r²SCAN run on LiPdBe4 (F-43m) finished: shear modulus = 81 GPa, Young's modulus = 198 GPa
r²SCAN run on TaIrAl (113) (Cmcm) finished: surface energy = 2.32 J/m2
r²SCAN run on Ba9Mn7O21 (R-3c) finished: net moment = 0.00 μB/atom
r2SCAN+rVV10 run on GeSb2Te (R3m) finished: density = 6.19 g/cm³, energy above competing phases = 39 meV/atom, cohesive energy = 3.05 eV/atom
r²SCAN run on Zr6N5 (C2/m) finished: energy of formation = -1.79 eV/atom
HSE run on Cs3Mo2N5 (R-3c) finished: energy of formation = -0.40 eV/atom
r²SCAN run on Si3O6I (C2/m) finished: volume = 19.9 Å³/atom
r2SCAN+rVV10 run on Ag2Mg5Cd3I18 (01-11) (P321) finished: surface energy = 0.21 J/m2
r2SCAN's bands fitted to HSE06's (with spin-orbit coupling) run on CsTlBr3 (Fm-3m) finished: band gap of the bands used, in HSE06 with spin-orbit coupling, negative for an overlap = 0.68 eV
r2SCAN+rVV10 run on ZnCN2 (R-3m) finished: largest acousto-optic figure of merit for longitudinal sound = 1.71 10⁻¹⁵ s³/kg, largest Brillouin figure n⁷p²/ρv = 431 10⁻⁹ m² s/kg, change of the mean refractive index with pressure = 3.22 10⁻³ per GPa, largest stress-optic coefficient = 72.4 per TPa
GGA-PBEsol run on IrSb (10-10) (P63/mmc) finished: surface energy = 1.05 J/m2
r²SCAN run on La5Ru4As4O6 (I4/mmm) finished: volume = 18.2 Å³/atom
r²SCAN run on Nb7Bi (001) (P4/nmm) finished: work function = 4.06 eV
r2SCAN+rVV10 run on Sn4SiTe5 (P1) finished: density = 6.13 g/cm³, energy above competing phases = 86 meV/atom, cohesive energy = 3.28 eV/atom
DEVSIM, from AMSET on HSE06's bands run on GaSbO4 (P-421m), carriers: electrons, level: amset-hse06, length: 16, thickness: 5, oxide: 1, gates: 2, supply: 0.7, off: -8 finished: on-current of the n-type transistor = 1154 μA/μm
r²SCAN run on CoFe2N3 (Imm2) finished: bulk modulus = 149 GPa
r2SCAN+rVV10 run on YTe2 (P4/nmm) finished: bulk modulus = 65 GPa
r2SCAN+U run on Rb4Cu6O5 (P-62c) finished: density = 4.69 g/cm³, energy above competing phases = 23 meV/atom
r²SCAN run on LuZrCdTl5 (P4/mmm), (113) surface finished: surface energy = 0.66 J/m2
r²SCAN run on Zn4In3AlP4Te4 (R3m) finished: shear modulus = 30 GPa, Young's modulus = 78 GPa
Meep, on r2SCAN run on Ca6Pb2ON (Fm-3m), gap: HSE06, wavelength: 365, period: 100, width: 30, height: 150 finished: wire-grid extinction ratio at 365 nm = 22.7 dB, wire-grid transmittance at 365 nm = 69 %
Boltzmann equation in r2SCAN run on hexagonal YGaO3 (P63cm), temperature: 300 finished: mean lattice thermal conductivity in r2SCAN at 300 K = 11.1 W/(m K), lattice thermal conductivity in its worst direction at 300 K by the Boltzmann equation in r2SCAN = 9.43 W/(m K), ratio of the best direction's lattice thermal conductivity to the worst's at 300 K by the Boltzmann equation in r2SCAN = 1.53, mean width of the phonons, as a share of their frequency, at 300 K by the Boltzmann equation in r2SCAN = 2.77 %, share of the lattice thermal conductivity that is tunnelling between modes at 300 K by the Boltzmann equation in r2SCAN = 6.96 %
Eliashberg theory (on r2SCAN's linear response, with PBEsol's spin-orbit correction) run on Ta8W (P-31m), spin-orbit: if heavy finished: coherence length without defects in r2SCAN, with any correction for spin-orbit coupling = 53 nm, spread of the superconducting gap over the Fermi surface in r2SCAN, with any correction for spin-orbit coupling = 30 %, product of λ and the phonons' mean square energy in r2SCAN, with any correction for spin-orbit coupling = 179 meV²
r²SCAN run on Fe3GaAl (R-3m) finished: density = 6.43 g/cm³, energy above competing phases = 110 meV/atom, cohesive energy = 4.16 eV/atom, states at Fermi level = 0.47 per eV per atom